First-principles data

r2SCAN run on P substituting for Si at the (101) twin boundary in MnP-type NiSi, 0.99 solute atoms per nm² (remark: a lower structure may exist) finished: shortest P-Ni contact = 2.18 Å, shortest P-Si contact = 2.66 Å, phosphorus solute charge by Bader partitioning = -0.36 e, grain boundary expansion relative to the clean boundary, measured along the boundary normal = 0.00 Å